First-principles data

With PBE+D3, we obtain for a neutral aluminum-on-phosphorus antisite (Al_P) (next to 1 Al and 3 In) in trigonal InAl2P3 in P3m1 (supercell of 24 atoms) a largest atomic spin magnetic moment of 0.000 Bohr magnetons.
With DFT (r2SCAN), we obtain for a germanium-for-indium substitution (Ge_In) in rhombohedral indium oxide (1 out of 16) a unit-cell edge length a of 5.491 Å, a c of 14.52 Å, a ⟨d_NN⟩ (dopant site, 6-fold coordination) of 1.967 Å and a change in cell volume per atom of -0.921 %.
With SevenNet-0 (machine-learned potential), we obtain for the (100) surface of HfTiO4 in I-4m2 (5.9 Å film) a surface energy per unit area of 0.7 J/m².
With hybrid DFT (HSE06), we obtain for a sheet of trigonal platinum disulfide in P-3m1 (N = 3 layers) an ionisation energy of 5.8 eV.
With SevenNet-0 (machine-learned potential), we obtain for monoclinic VMo2GeSi5 (010) in Cm (6.8 Å slab) a surface energy per unit area of 1.2 J/m².
With RPBE, we obtain for a neutral titanium vacancy defect (Vac_Ti) (site 2 of 2) in monoclinic titanium orthosilicate in P2 (vs. pure elements, 36 atoms/cell) (remark: doubtful: it includes the strain energy of another functional's geometry) an E_f of 16.1 eV.
Calculations on the (110) surface of zinc-blende GaAs in F-43m (12.1 Å film) with HSE06@PBE yield a calculated E_g^dir of 1.631 eV. When bulk GaAs (zincblende, F-43m) is measured, the band gap is 1.4 eV.
Calculations on orthorhombic TaW (010) in Cmmm (6.9 Å slab) with DFT-PBEsol yield a work function of 4.9 eV.